optB88-vdW on rev-vdW-DF2 geometries run on bare Mo(110) surface, ordered monolayer of the thiol C12H26S (R-SH → RS* + ½ H2, R = dodecyl) (remark: this kind of calculation missed its lab check) finished: most stable coverage by energy per molecule (among 3.58, 4.09 and 4.77) = 3.58 molecules/nm²
BEEF-vdW on rev-vdW-DF2 geometries run on hydroxylated (0001) surface of α-Al2O3 with a bridging OH coverage of 15.3 per nm², ordered monolayer of the silanetriol C11H26O4Si (O-H* + R-Si(OH)3 → O-Si(OH)2R* + H2O, R = 11-hydroxyundecyl) (remark: this kind of calculation missed its lab check; the silanes aren't cross-linked) finished: grafting density that minimizes the energy per molecule (candidates 3.41 and 5.11) = 3.41 molecules/nm²